First-principles data

[optB88-vdW//rev-vdW-DF2] the reaction Ir(CH3C(O)CC(CH3)O)(CO)2* → Ir(CO)2* + CH3C(O)CC(CH3)O* on Ir(211) (remark: this method puts whole depositions too far uphill): ΔE_rxn (species adsorbed separately) = -0.62 eV
[B3LYP-D4/C-PCM] GeO2 model cluster Ge(OH)3-OGe(OH)3 at the second intermediate of its germanium–oxygen bond cleavage by HBr in aqueous medium, 3 further explicit waters, etchant at 1 mol/L, its parts already together, associative path; at this point: adduct: Ge–O_LG distance (LG: leaving group) = 1.961 Å, length of the new Ge-Br bond = 2.521 Å, ∠(new ligand–central atom–leaving group) = 178 deg